Computed values

compound & symmetry & case & theory & remark & result \\
\hline
wurtzite GaN & P63mc & Ti on Ga's site & HSE06 & further charges may be stable & transition level above valence band (+1/0) 2.99 eV; transition level below conduction band (+1/0) 0.21 eV \\
Cu$_{2}$Al$_{2}$Te$_{3}$Se & C2, No. 5 & vacant selenium site & r2SCAN+rVV10 with HSE06 band edges & - & zero phonon line (hole capture at charge -1) 1.29 eV; relaxation energy (hole capture at charge -1) 0.13 eV; mean phonon energy (hole capture at charge -1) 21 meV; lower bound on the Huang Rhys factor (hole capture at charge -1) 6.4; classical barrier to nonradiative capture (hole capture at charge -1) 2.50 eV; emission peak if radiative (hole capture at charge -1) 1.16 eV \\
Ca$_{2}$PtSnO$_{6}$ & P2$_{1}$/c, No. 14 & substitutional fluorine on the oxygen site, atomic position 4e: 0.14, 0.2, 0.45 & r2SCAN with HSE06 band edges & further charges may be stable & emission width at 300 K (hole capture at charge 0) 0.59 eV \\
RbBS$_{3}$ & P2$_{1}$/c, No. 14 & substitutional arsenic on the sulfur site, atomic position 4e: 0.43, 0.68, 0.67 & r2SCAN with HSE06 band edges & - & emission width at 300 K (electron capture at charge 0) 0.58 eV \\